Computed values

Crystal & Case & Method & Remark & Result \\
\hline
amorphous InGaO_x (In/Ga = 1/5) & Ga atom (neighbours O at 1.93, 1.94, 1.98 and 1.99 Å; H at 1.58 Å; nearest metal Ga at 2.85 Å; 1.58 Å from the defect) at interstitial H (charge -1; as H on metal; nearest metals Ga at 1.6 Å, Ga at 2.1 Å, In at 2.9 Å, Ga at 3.0 Å and Ga at 3.0 Å) & LAK on r²SCAN geometries & such values missed their lab check; a learned potential made the glass; usually not the lowest form at this charge & ⁷¹Ga quadrupole coupling C_Q (eQV_zz/h) 11.7 MHz; η (EFG) 0.85 \\
amorphous GaZnO_x (Ga/Zn = 2/1) & Ga atom (bonded to 4 O at 1.81 to 1.89 Å), melt-quench model no. 5, without defects & LAK on r²SCAN geometries & such values missed their lab check; a learned potential made the glass & ⁷¹Ga quadrupole coupling C_Q (eQV_zz/h) 16.5 MHz \\
amorphous In-Ga-Zn oxide (In:Ga:Zn = 1:4:1) & Ga atom (bonded to 4 O; 2.63 Å from the defect) at interstitial H (charge -1; as H on metal; nearest metals Ga at 1.7 Å, Zn at 1.9 Å, Ga at 2.5 Å, Ga at 2.6 Å and Ga at 3.2 Å) & HSE06 on r²SCAN geometries & such values missed their lab check; a learned potential made the glass; usually not the lowest form at this charge & ⁷¹Ga quadrupole coupling C_Q (eQV_zz/h) 13.6 MHz \\
amorphous Ga-Zn oxide (Ga:Zn = 1:1) & Ga atom (bonded to 4 O; 3.30 Å from the defect) at an O vacancy holding two H (charge 0; as two H on metals; the missing O was bonded to 2 Ga and 1 Zn; nearest metals Ga at 1.8 Å, Ga at 2.1 Å, Zn at 2.1 Å, Ga at 3.5 Å and Zn at 3.7 Å) & r²SCAN & such values missed their lab check; a learned potential made the glass & ⁷¹Ga quadrupole coupling C_Q (eQV_zz/h) 23.1 MHz; η (EFG) 0.47 \\
amorphous GaZnO_x (Ga/Zn = 5/1) & Ga atom (bonded to 4 O at 1.84 to 2.02 Å), melt-quench model no. 5, without defects & r²SCAN with semicore states & such values missed their lab check; a learned potential made the glass & ⁷¹Ga quadrupole coupling C_Q (eQV_zz/h) -33.0 MHz \\
amorphous Ga$_2$O$_3$ (a-Ga$_2$O$_3$) & Ga atom (neighbours O at 1.82, 1.85, 1.96 and 1.97 Å; nearest metal Ga at 3.14 Å; 3.32 Å from the defect) at an O vacancy (charge +2; the missing O was bonded to 3 Ga; nearest metals Ga at 1.6 Å, Ga at 2.5 Å, Ga at 2.7 Å, Ga at 3.2 Å and Ga at 3.3 Å) & r²SCAN & such values missed their lab check; a learned potential made the glass & ⁷¹Ga quadrupole coupling C_Q (eQV_zz/h) -21.9 MHz; η (EFG) 0.82 \\
a-In–Ga–Zn–O with cation ratio In:Ga:Zn = 2:3:1 & Ga atom (bonded to 4 O; 1.68 Å from the defect) at an O vacancy (charge +2; the missing O was bonded to 2 Ga and 1 Zn; nearest metals Ga at 1.7 Å, Ga at 2.3 Å, Zn at 2.5 Å, Ga at 3.4 Å and Zn at 3.7 Å) & r²SCAN & such values missed their lab check; a learned potential made the glass; includes a lasting rearrangement of the glass & ⁷¹Ga quadrupole coupling C_Q (eQV_zz/h) 14.5 MHz; η (EFG) 0.74 \\
amorphous InGaO_x (In/Ga = 1/2) & Ga atom (bonded to 5 O at 1.88 to 2.04 Å), melt-quench model no. 8, without defects & r²SCAN with semicore states & such values missed their lab check; a learned potential made the glass & ⁷¹Ga quadrupole coupling C_Q (eQV_zz/h) -28.8 MHz \\
a-In–Ga–Zn–O with cation ratio In:Ga:Zn = 1:2:1 & Ga atom (bonded to 5 O; 3.68 Å from the defect) at an O vacancy (charge 0; the missing O was bonded to 2 Ga and 1 Zn; nearest metals Zn at 1.6 Å, Ga at 1.7 Å, Ga at 2.3 Å, Ga at 2.8 Å and Zn at 3.7 Å) & r²SCAN & such values missed their lab check; a learned potential made the glass & ⁷¹Ga quadrupole coupling C_Q (eQV_zz/h) -11.5 MHz; η (EFG) 0.73 \\
InGaZnO$_4$ (amorphous, low density, 5.24 g/cm³) & Ga atom (bonded to 4 O; 3.77 Å from the defect) at an O vacancy with one H 2.1 Å away (charge -1; as H on metal; the missing O was bonded to 2 Ga and 1 Zn; the metals nearest to the vacant site are Ga at 1.4 Å, Ga at 1.4 Å, Zn at 1.9 Å, Ga at 3.8 Å and In at 3.8 Å) & LAK on r²SCAN geometries & such values missed their lab check; a learned potential made the glass; metals trap two of the electrons, and in HSE06 such forms are almost never as stable as charge +1 & ⁷¹Ga quadrupole coupling C_Q (eQV_zz/h) -15.3 MHz \\